Simulation summary

Ba2CuAu3 in #69 / r2SCAN / Fermi-level density of states 0.32 per eV per atom
SrTa2Nb2O6 in #123 / HSE06 / calculated band gap with SOC 0.00 eV
YbBO3 in #167 / r²SCAN shifted to the HSE06 gap / photon energy hν at the 1 per micron onset of direct absorption 4.63 eV / calculated absorption onset relative to the band gap 0.09 eV / photon energy hν at the 10 per micron onset of direct absorption 4.74 eV / direct contribution to the absorption coefficient at 589 nm 0.00 per μm / ideal solar cell efficiency for a 0.5 μm thick absorber with direct absorption only 0.0 %
LiAg2AuBr6 in #1 / r²SCAN+rVV10 / calculated minimum direct band gap with spin-orbit coupling 0.44 eV
Sr3Cu2Si4 in #12 / r2SCAN / unscreened plasma energy of the conduction electrons 3.29 eV / lowest of the three principal unscreened plasma energies 1.79 eV / lowest plasmon energy ħω_pl 12.96 eV / fraction of incident sunlight absorbed by an opaque specimen 58 % / daylight transmission at 10 nm thickness 44 % / width of the hyperbolic region 0.00 eV
RbInSiO4 in #159 / r²SCAN shifted to the HSE06 gap / photon energy hν at the 1 per micron onset of direct absorption 5.53 eV / calculated absorption onset relative to the band gap 0.87 eV / photon energy hν at the 10 per micron onset of direct absorption 5.85 eV / direct contribution to the absorption coefficient at 589 nm 0.00 per μm / ideal solar cell efficiency for a 0.5 μm thick absorber with direct absorption only 0.0 %
RbLiSi2O5 in #4 / r2SCAN / per-atom electron population of the occupied Rb(4p) states 6.0 / occupied Rb 4p band center relative to the valence band maximum -8.48 eV / per-atom electron population of the occupied Si(3p) states 0.9 / occupied Si 3p band center relative to the valence band maximum -4.51 eV / per-atom electron population of the occupied O(2p) states 5.2 / occupied O 2p band center relative to the valence band maximum -2.52 eV
AgTcH2F8 in #2 / r²SCAN+rVV10 / H–F nearest-neighbor distance 0.96 Å / Tc–F nearest-neighbor distance 1.84 Å / Ag–F nearest-neighbor distance 2.44 Å
ScMgSn in #139 / r2SCAN / elastic shear modulus 40.0 GPa / Young's modulus 99.6 GPa / transverse contraction ratio 0.24 / density ρ 4.54 g/cc / bulk modulus under hydrostatic loading 65.0 GPa / A^U 0.66
Cs2I4O11 in #14 / r2SCAN / mh* (12° from c) 1.2 m0 / hole effective mass mh* at 12° from the (100) normal 3.9 m0 / hole effective mass along the b axis 6.8 m0
Mg2SnF6 in #162 / r2SCAN / fluorine electric field gradient (Vzz) -3.87 ×10²¹ V/m² / asymmetry parameter of the electric field gradient at F 0.51
Y2Pd4ZnGe3 in #115 / r2SCAN / interband imaginary permittivity ε″ at 3 eV 7.6 / interband imaginary permittivity ε″ at 5 eV 6.7
Y4Co4Al in #12 / r2SCAN / maximum ρλ over the transport axes 38.6 ×10⁻¹⁶ Ω m²
C5H6N3Br in #2 / r²SCAN+rVV10 / band gap pressure coefficient -157 meV/GPa / calculated change in band gap per unit volumetric strain 1.52 eV / calculated volume deformation potential of the minimum direct band gap 1.11 eV / bulk modulus under hydrostatic loading 9.7 GPa
Cs2LiRhCl6 in #164 / HSE06 / calculated VBM–CBM gap 3.4 eV
BaIrInGe in #129 / r2SCAN / maximum ρλ over the transport axes 193 ×10⁻¹⁶ Ω m²
MgFeB4 in #65 / r2SCAN / per-atom electron population of the occupied Fe(3d) states 6.8 / occupied Fe 3d band center relative to the Fermi level -2.70 eV / per-atom electron population of the occupied B(2p) states 2.8 / occupied B 2p band center relative to the Fermi level -4.95 eV
Li3Mg13 in #38 / r2SCAN / volume 22 Å3/atom
V4ReRu in P4/mmm / r2SCAN / maximum ρλ over the transport axes 12.3 ×10⁻¹⁶ Ω m²
SrAs2O4 in #5 / r²SCAN+rVV10 (remark: elastically unstable) / elastic stiffness constant C44 23.2 GPa / elastic stiffness constant C55 5.2 GPa / elastic stiffness constant C66 -1.8 GPa / elastic stiffness constant C15 3.4 GPa / elastic stiffness constant C25 -1.0 GPa / elastic stiffness constant C35 2.1 GPa
GdCrF6 in #148 / r²SCAN+U shifted to the HSE06 gap / index of refraction at 589 nm for light polarized perpendicular to the c-axis 1.50 / refractive index for 589 nm light polarised parallel to the c-axis 1.51
Ag2HgSiTe2Se2 in #5 / r²SCAN+rVV10 / elastic stiffness constant C11 44.7 GPa / elastic stiffness constant C12 25.7 GPa / elastic stiffness constant C13 22.8 GPa / elastic stiffness constant C22 48.7 GPa / elastic stiffness constant C23 33.8 GPa / elastic stiffness constant C33 60.1 GPa
Pd6In2Te in #189 / r2SCAN / elastic shear modulus 29.7 GPa / Young's modulus 82.7 GPa / transverse contraction ratio 0.39 / density ρ 10.6 g/cc / bulk modulus under hydrostatic loading 118 GPa / A^U 1.5
Sc5GeSb2 in Pnma / r2SCAN / per-atom electron population of the occupied Sb(5s) states 1.6 / occupied Sb 5s band center relative to the Fermi level -10.09 eV / per-atom electron population of the occupied Sb(5p) states 4.0 / occupied Sb 5p band center relative to the Fermi level -3.32 eV